DFT results

r2SCAN+rVV10 predicts that MoNaSO in R3m, rhombohedral has a density of states within about 0.2 eV of the Fermi level of 0.374 states/eV per atom and a mean Fermi velocity of 4.720 10⁵ m/s.
GGA-PBE predicts that the (110) surface of TiCrN2 in P4/mmm (8.3 Å film) has a density of states within about 0.2 eV of the Fermi level of 0.299 states/eV per atom, a spin polarisation near the Fermi level of 3.18 % and a largest spin moment on one atom of 2.878 μB.
r²SCAN predicts that MoTiGe2 in P-6m2, hexagonal has a density of states within about 0.2 eV of the Fermi level of 0.542 states/eV per atom and a mean Fermi velocity of 3.922 10⁵ m/s.
GGA-PBE gives the (11-20) surface of W2CSi in P-6m2 (7.4 Å film) a density of states within about 0.2 eV of the Fermi level of 0.482 states/eV per atom.
GGA-PBEsol predicts that a (001) slab of RuTiSi (thickness: approx. 7 Å, indexing: ordered cell, substitution: Al for outermost Si) has a density of states within about 0.2 eV of the Fermi level of 0.813 states/eV per atom.
LDA predicts that a (0001)-oriented Ni2Co surface in P-3m1, trigonal (18.0 Å thick film) has a density of states within about 0.2 eV of the Fermi level of 1.272 states/eV per atom, a spin polarisation near the Fermi level of -74.76 % and a largest spin moment on one atom of 1.759 μB.
GGA-PBEsol gives a (100) slab of titanium monosilicide (t ≈ 11 Å, outermost Ti atoms replaced with Hf) (remark: doubtful) a density of states within about 0.2 eV of the Fermi level of 0.592 states/eV per atom.
r²SCAN gives the (11-20) surface of γ-MoC in P-6m2 (4.4 Å film) a density of states within about 0.2 eV of the Fermi level of 0.584 states/eV per atom.
LDA gives a (0001)-oriented SnCu3 surface in P6_3/mmc, hexagonal (6.4 Å thick film) a density of states within about 0.2 eV of the Fermi level of 0.402 states/eV per atom.
revPBE predicts that zirconium carbosulfide MAX phase in P6_3/mmc, hexagonal has a density of states within about 0.2 eV of the Fermi level of 0.196 states/eV per atom.
LDA gives the (0001) surface of Ti3Pb in P63/mmc (7.1 Å film) a density of states within about 0.2 eV of the Fermi level of 1.916 states/eV per atom.
r²SCAN gives a (110)-oriented GaTa2Sc2As surface in F222, orthorhombic (9.1 Å thick film) a density of states within about 0.2 eV of the Fermi level of 0.538 states/eV per atom.
GGA-PBE predicts that a (100)-oriented Cu2Pt surface in I4/mmm, tetragonal (5.5 Å thick film) has a density of states within about 0.2 eV of the Fermi level of 0.621 states/eV per atom.
LDA predicts that a (010)-oriented Cr3VB3C surface in Amm2, orthorhombic (5.9 Å thick film) (remark: doubtful) has a density of states within about 0.2 eV of the Fermi level of 0.819 states/eV per atom.
r²SCAN predicts that Al4CoRh2Ru in P4mm, tetragonal has a density of states within about 0.2 eV of the Fermi level of 0.265 states/eV per atom.
GGA-PBEsol gives Co2NiSi6 in Immm, orthorhombic a density of states within about 0.2 eV of the Fermi level of 0.212 states/eV per atom.